A Si monovacancy in 4H-silicon carbide (No. 186) (4H polytype, charge -2, spin 1, on the quasi-cubic site of Si, about Cs symmetry, nucleus: C with 4 Si at 1.87 to 1.91 Å, 2.95 Å from the atom with the most spin, mean of 2 alike) was studied in DD-PBE0 on HSE06 geometries (remark: not fully relaxed), where its ¹³C Fermi contact term a equals 9.24 MHz, its ¹³C anisotropic hyperfine parameter b (A∥ = a + 2b) equals 1.82 MHz and its Voronoi atomic spin population ρ equals 0.033 electrons.